First-principles data

Cd5OS4 in P21, No. 4, (102) slab / r²SCAN+rVV10 / surface energy σ: 0.59 J m⁻²
Cu3AsO4 in I-42m, No. 121, (111) slab / r2SCAN meta-GGA (remark: perhaps lowered by a distortion) / surface energy σ: 0.07 J m⁻²
TmPt2B in P6222, No. 180, (11-22) slab / r2SCAN meta-GGA / surface energy σ: 1.87 J m⁻²
CdSb2 in I4122, No. 98, (110) slab / r2SCAN meta-GGA (remark: may be polar) / surface energy σ: 0.58 J m⁻²
MgAgBi in F-43m, No. 216, (331) slab / r²SCAN+rVV10 / surface energy σ: 0.76 J m⁻²
LaCuNb2O7 in P4/mmm, No. 123, (201) slab / r2SCAN meta-GGA (remark: may be polar) / surface energy σ: 0.86 J m⁻²
CaRh5P3 in Cmcm, No. 63, (021) slab / r2SCAN meta-GGA / surface energy σ: 1.53 J m⁻²
LaTi2Rh2 in I4/mmm, No. 139, (105) slab / r2SCAN meta-GGA / surface energy σ: 1.57 J m⁻²